Calculated properties

hexagonal BN, B-B pair (B_N–B_N), at the measured lattice, charge 0, atom: B with 4 B at 1.53 to 1.75 Å, part of the defect | r2SCAN ΔSCF (remark: such values missed their lab check, which had only other elements) | B 1s XPS chemical shift relative to the defect-free host -3.28 eV | B 1s initial-state CLS vs. defect-free bulk -2.18 eV | ΔEB(B 1s) due to final-state effects (vs. the pristine host) -1.10 eV
bare Pt(111), B atom (in B2H3; bonded to 2 H and B, and to 2 Pt of the surface; one of 2 alike) of reacted B2H6 (split into B2H3 (on Pt) and 3 × H (on Pt)), coverage 0.94 per nm² | r2SCAN ΔSCF on r2SCAN+rVV10 geometries (remark: not checked against measurements; other products may be lower) | EB(B 1s) + Φ(adsorbate-free surface) − EB(B 1s, B bonded to 4 H and B in B2H6 gas) -2.22 eV | initial-state part of the B 1s XPS chemical shift relative to boron with 4 H and one B as bonded neighbors in B2H6 vapor (work function of the surface before adsorption added) 1.70 eV | B 1s binding-energy shift due to final-state screening (relative to B with bonds to 4 H and B in B2H6 vapour, after adding the adsorbate-free surface's work function) -3.92 eV
wurtzite ZnO(10-10) fluorinated to 11.9 F/nm², B atom (in B2H6; bonded to 4 H) of reacted B2H6 (rearranged), surface coverage 0.75 nm⁻² | r2SCAN ΔSCF on r2SCAN+rVV10 geometries (remark: not checked against measurements; the surface is metastable, as it has a lower form; other products may be lower) | B 1s binding energy shift relative to B bonded to 4 H and B in gas-phase B2H6 -1.96 eV | B 1s BE shift due to initial-state effects (ref. B bound to 4 H and B in B2H6 vapour) 0.14 eV | relaxation contribution to the B 1s chemical shift, referenced to boron bonded to 4 H and one B in the free B2H6 molecule -2.10 eV
4H-SiC (P63mc), B on Si's site next to Be on Si's site, 4H polytype, charge -1, on the Si site with 4 C at 1.89 to 1.90 Å, atom: B with 4 C at 1.61 to 1.96 Å, part of the defect | PBEsol ΔSCF on r2SCAN geometries (remark: such values missed their lab check, which had only other elements) | B 1s XPS chemical shift vs. B on the Si site (q = -1) 0.08 eV